Calculated properties

compound, system, theory, remark, result
ion-pair production in the gas phase (e + GeH(NH2)3 → GeH(NH2)2⁺ + NH2⁻ + e), -, r²SCAN-D4//ωB97X-D3(BJ), not checked against measurements, thermochemical threshold Eth(0 K) 9.28 eV
"interstitial Ru atom in amorphous hydrogenated silicon nitride, a-SiN:H, containing 20 at.% H", "charge +4, Fermi level at the gap centre, ⟨lowest-energy site⟩ averaged over the simulation cells", PBEsol on r²SCAN geometries, not checked against measurements; the glass is a bond-switching model; charge or spin leaves the guest in some cells; an electronic state is unsure, solution energy relative to bulk Ru 9.20 eV; solution energy (atomic Ru reference) 1.44 eV
the reaction CF3CHO* → CF3CO* + H* on Ir(111), -, rev-vdW-DF2, this method missed its lab check; the saddle is mainly another motion than the bond's breaking, forward activation barrier from the adsorbed reactant 0.18 eV; apparent activation energy relative to the gas-phase reactant -0.95 eV
an isolated pair of neutral Ni and Br atoms, "lowest electronic state found, head-on collision, by centre-of-mass energy", scalar-relativistic PBE0, not checked against measurements, minimum internuclear distance at a collision energy of 1000 eV 0.575 angstrom; minimum internuclear distance at a collision energy of 3000 eV 0.3997 angstrom
wurtzite AlN with 25% Ca and 12.5% Ta on the cation sublattice, "relaxed lattice parameters and positions (zero stress), one Al30Ca12Ta6N48 SQS, no configurational averaging", PBEsol, -, stiffened longitudinal acoustic velocity along c 6.26 km s⁻¹
pseudomorphic Zn on Cu(111), -, r²SCAN+rVV10, this method missed its lab check on wetting, "energy per atom to add ML 1, referenced to strain-free bulk metal (negative if wetting) -0.38 eV; formation energy per atom of monolayer 2 relative to the unstrained bulk metal -0.08 eV; formation energy per atom of monolayer 3 relative to the unstrained bulk metal 0.04 eV; change in surface energy on adding the first monolayer, relative to the bulk metal -1.11 J/m²; per-atom atomization energy of the first adsorbed monolayer, to free atoms and the bare substrate 2.07 eV; overlayer-to-subsurface energy difference per atom, E_sub − E_surf, for the first ML capped by one substrate layer 0.32 eV"
"H-covered Si(001)-2×1, strained by −1.5% in its plane", "reaction GeH4(g) + H* → GeH3* + H2(g) (exchange with a surface group; the molecule's Ge atom gives one of its own H atoms to the leaving group, and takes the surface's) at a surface Si atom, 2.29 nm² cell", HSE06-D3(BJ)//r²SCAN+rVV10, not checked against measurements; a lower path may exist, "activation energy from the adsorbed state 2.17 eV; energy of the transition state above the separated reactants 1.89 eV; barrier for the back reaction of the adsorbed products 2.35 eV; max(Ej − Ei) over all states i and later states j of the reaction path, including the desorbed state 2.17 eV"
amorphous In-Ga-Zn oxide (In:Ga:Zn = 1:1:2), "O atom (bonded to 2 In and 2 Zn; 2.81 Å from the defect) at interstitial H (charge +1; as a hydroxyl; nearest metals In at 2.5 Å, In at 2.6 Å, Zn at 2.7 Å, In at 2.8 Å and Zn at 2.8 Å)", LAK on r²SCAN geometries, such values missed their lab check; a learned potential made the glass, ¹⁷O NMR quadrupolar coupling parameter C_Q -2.81 MHz